Formula	Space group	System	Functional	Remark	Result
a-Al2O3 surface, no adsorbates	-	ligand transfer O* + BBr3 → O-BBr2* + Br*, which hands Br to a top Al atom (originally bonded to 3 O), surface area of 1.11 nm² per cell	r²SCAN+rVV10	not checked against measurements; one patch of a glass that a learned potential made	energy of adsorption before the reaction step (negative if bound) -2.32 eV; ΔE_rxn (separated reactants → product) -3.04 eV
the reaction C2H2* → 2 CH* on Al-terminated D023-ZrAl3(110)	-	-	r²SCAN+rVV10//rev-vdW-DF2	the same calculation in rev-vdW-DF2 missed its lab check	activation barrier relative to the adsorbed reactant 1.29 eV; transition-state energy relative to the gas-phase reactant -1.50 eV
elementary step CHCHCCHC* → CHCHCCH* + C* on an Mo/Si-terminated tetragonal MoSi2(110) slab	-	-	rev-vdW-DF2	not checked against measurements	reaction energy for separately adsorbed reactants and products -0.05 eV
InAlP2	P-4m2	Ce on Al's site	r²SCAN with HSE06 band edges	less sure for a partly filled d or f shell; not checked against measurements	(+/0) thermodynamic transition level above the valence band edge 0.36 eV; (+/0) thermodynamic transition level below the conduction band edge 1.91 eV
3C-SiC	F-43m	B on C's site next to B on C's site, 3C polytype, charge +1, spin 1/2, about Cs symmetry, nucleus: B with 4 Si at 1.94 to 2.14 Å, part of the defect and with the most spin, mean of 2 alike	PBEsol on HSE06 geometries	probably depends on the cell's size	isotropic ¹¹B hyperfine coupling constant 8.00 MHz; dipolar hyperfine coupling T of ¹¹B (A∥ = a_iso + 2T) 6.19 MHz; e²qQ/h for ¹¹B 2.58 MHz; spin density integrated over the atom's Voronoi cell 0.087 electrons
surface reaction CH3OH(ads) → CH3O(ads) + H(ads) on Ir(211) precovered with 1.6 ethylcyclopentadienyl groups per nm²	-	in-plane cell area 1.82 nm²	r²SCAN+rVV10//rev-vdW-DF2	not checked against measurements	reaction energy for separately adsorbed reactants and products -0.95 eV
the first transition state in the aqueous cleavage of the Si-H bond of SiH3-H by water (helped by NH3)	-	3 further explicit waters, etchant at 1 mol/L, associative path; at this point: Si-O forms and H transfer	B3LYP-D4/C-PCM	-	length of the Si–H bond to the leaving group 1.524 Å; absolute value of the imaginary frequency 133 cm⁻¹; Si-O distance (forming bond) 2.334 Å; entering group–reaction centre–leaving group angle 178 deg
AlI3(ads) → AlI2(ads) + I(ads) on Al-terminated Al3Ta(110), CH3O-precovered at 8.6 nm⁻²	-	in-plane cell area 1.4 nm²	rev-vdW-DF2	this method missed its lab check on clean surfaces' barriers; an adsorbed state may be short-lived; the layer has a lower arrangement that the search missed; the surface itself rearranges; only an estimate, as no saddle converged	activation barrier relative to the adsorbed reactant 0.85 eV
NiCl2 + HI → NiClI + HCl TS (protolysis, gas phase)	-	via the spin-triplet route	ωB97X-D3(BJ)	-	absolute value of the imaginary frequency 663 cm⁻¹; sum of Hirshfeld atomic charges Σq over the fragment from reactant 1 -0.07 e; total spin population on the atoms of the first reactant 1.88
Ge4SeS3	P-1	I on S's site, an ordered alloy, on the 2i site with 3 Ge neighbours at a mean 2.43 Å, with the pure elements as reservoirs	r²SCAN+rVV10 with HSE06 band edges	not converged with the cell's size; not checked against measurements	defect formation energy at mid-gap 1.21 eV; most stable charge state with the Fermi level at midgap 1 e
β-Ga2O3	-	(Zn_Ga + Fe_Ga) complex, charge 0, spin 2, on the Ga site with 4 O at a mean 1.84 Å and the Ga site with 6 O at a mean 2.00 Å, about C1 symmetry, nucleus: O with 2 Ga at 1.85 to 1.86 Å and 1 Fe at 1.92 Å, 1.92 Å from the atom with the most spin	r²SCAN on HSE06 geometries	-	¹⁷O nuclear quadrupole coupling e²Qq/h 6.18 MHz; spin density integrated over the atom's Voronoi cell 0.093 electrons
a free-standing (001) film of 6 cation layers cut from monoclinic (P21/c) HfO2	-	2×1 cell, bare, doped with 2 Sc for Hf and 1 O vacancy per 53 Å² cell, dopants in the second cation layer	PBEsol on r²SCAN+rVV10 geometries	the same calculation in r2SCAN+rVV10 missed its lab check	segregation energy relative to the film midplane, with E_seg < 0 meaning segregation is favourable -0.114 eV per Sc